First-principles data

optB88-vdW//r2SCAN+rVV10 gives ZrCl4 adsorbed on a full inhibitor layer of (dimethylamino)trimethylsilane (bound by SiMe3(NMe2) + H* → SiC3H9* + C2H7N; 2.5 per nm²), less one molecule per cell, on amorphous HfO2 with 6.7 OH per nm² (1.19 nm² cell) (remark: not checked against measurements; one patch of a glass that a learned potential made) a molecular ΔE_ads (negative for binding) of -2.10 eV.
optB88-vdW//r2SCAN+rVV10 predicts that bis(ethylcyclopentadienyl)ruthenium adsorbed on a full inhibitor layer of CF3C2H4SH (bound by CF3C2H4SH → C3H4SF3* + ½ H2; 5.7 per nm²) on clean ruthenium (0001) surface (A = 1.57 nm² per cell) (remark: not checked against measurements) has a molecular ΔE_ads (negative for binding) of -0.75 eV.